Simulation summary

Calculations on CoNiSi (Pnma) with r²SCAN+rVV10 yield a heat of formation of -0.41 eV per atom.